DFT results

Pd3Ag3Sn2 (space group Pmm2) by PBEsol => DOS near EF (about ±0.2 eV) 0.411 states/eV per atom
VSnPtSe6 (space group P3m1) by LDA => DOS near EF (about ±0.2 eV) 0.378 states/eV per atom, DOS spin polarization near EF 71.66 %, largest on-site spin moment 1.542 μB
gray antimony (Sb), under biaxial strain of +2% in the (0001) plane by PBEsol+D3(BJ) (remark: doubtful) => DOS near EF (about ±0.2 eV) 0.086 states/eV per atom
bismuth antimonide (BiSb) (space group P63mc) by LDA => DOS near EF (about ±0.2 eV) 0.352 states/eV per atom, Fermi-surface average of vF 3.122 10⁵ m/s, relative energy vs. the R3m polymorph 184.4 meV atom⁻¹
TiNbRu2 (space group P4/mmm), +3.6% shear, axes [110] and [001] by revTPSS => DOS near EF (about ±0.2 eV) 0.773 states/eV per atom, Fermi-surface average of vF 3.289 10⁵ m/s
ZrTiVN3 (space group P3m1), +1.6% [1-100] uniaxial strain by PBEsol => DOS near EF (about ±0.2 eV) 0.506 states/eV per atom, E_strain 2.946 meV atom⁻¹, applied uniaxial stress (σ > 0 for tension) 5.911 GPa
CeFeIrP2 (space group I-4m2), in the CeFeCoP2 lattice by LDA (remark: doubtful) => DOS near EF (about ±0.2 eV) 0.936 states/eV per atom
Cu5Co4Ni (space group P4/mmm) by PBE => DOS near EF (about ±0.2 eV) 0.937 states/eV per atom, DOS spin polarization near EF -69.79 %, largest on-site spin moment 1.474 μB